Simulation summary

compound  symmetry  system  theory  remark  result  experimental value
gallium-doped germanium grown at 800 °C with a dopant concentration of 10^20.5 cm⁻³  -  -  VASP (PBEsol with hybrid band edges)  in holes, at the solubility limit  log10 of the doping limit per cm³ 20.58  -
orthorhombic Hf2ZrBe4H(001)  Imm2  alt. termination  r2SCAN  -  surface energy 1.98 J/m²  -
monoclinic PbV2O6  C2/m  -  r²SCAN+rVV10  -  density 5.45 g/cm³; energy above competing phases 12 meV/atom; cohesive energy 5.67 eV/atom  PbV2O6 (Pnma): density 5.88 g/cm³
orthorhombic Y2HfS5  Pnma  -  HSE06  -  calculated band gap 2.05 eV  -
+1% strained Os(0001) at 10000 Pa and 400 °C  -  -  Ours   (PBE)  -  lowest exchange energy with the second layer 0.00 eV; barrier of O + H 1.61 eV; barrier of OH + H 0.82 eV; log10 of the cleaning time in seconds -1.27  -
orthorhombic Sr2PN3  Cmcm  -  r2SCAN  -  energy of formation -1.11 eV per atom  -
trigonal Ho3Ir2Pt(10-12)  P-3m1  -  RPBE  -  barrier to splitting gaseous N2 in RPBE 1.16 eV; barrier to splitting adsorbed N2 in RPBE 1.30 eV; transition-state energy for splitting N2 in RPBE 1.16 eV; adsorption energy of whole N2 in RPBE -0.13 eV; energy of N2's fragments side by side in RPBE -0.56 eV  -
orthorhombic Re2RuOs2  Ama2  -  PBEsol  -  net moment 0.00 μB per atom  -
GaAs, doped with 10^19.3 cm⁻³ Zn, grown at 400 °C with anion share 0.45 and 10^−3 bar of hydrogen, annealed at 350 °C  -  -  VASP (PBEsol)  -  log10 of the holes per cm³ 19.30; acceptor level 0.0212 eV; supersaturation -0.228 eV  -
KNiIn4  Cmcm  (110) surface, no spin  r2SCAN  -  surface energy 0.60 J/m²  -
tetragonal ScZr2Si4Te2  I4/mmm  -  r2SCAN  -  energy of formation -0.72 eV per atom  -
SiB3CP3  P3m1  -  HSE06  -  calculated least direct gap 3.59 eV  -